Computed values

HSE06 run on CuAu-ordered AlGaN2 (P-4m2) finished: calculated VBM–CBM gap = 4.2 eV
LDA run on Ni3Sb (Pm-3m) finished: calculated VBM–CBM gap = 0.0 eV
DD-RSH-CAM run on HfGeO4 (P21212) finished: calculated VBM–CBM gap = 6.3 eV
LDA run on KLi2As (R3m) finished: calculated VBM–CBM gap = 0.3 eV
r2SCAN run on ZrIr2In (P4/mmm) finished: calculated VBM–CBM gap = 0.0 eV
r2SCAN run on RbLiBr2 (P4/nmm) finished: calculated VBM–CBM gap = 4.7 eV
HSE06 run on Pb3Sn2S3Se2 (R3m), at 1 GPa finished: calculated VBM–CBM gap = 0.3 eV
r2SCAN+rVV10 run on Zr2NiSn (P21/m) finished: calculated VBM–CBM gap = 0.0 eV
HSE06 run on Ru3As7P5 (P1), under uniaxial strain of +1% in the [010] direction finished: calculated VBM–CBM gap = 1.4 eV
HSE06+D3(BJ) run on ZrWS4 (P2/m) finished: calculated VBM–CBM gap = 0.0 eV
HSE06 run on Sc2In2YN5 (R-3m) finished: calculated VBM–CBM gap = 1.7 eV
HISS run on Rh3Pt (Pm-3m) finished: calculated VBM–CBM gap = 0.0 eV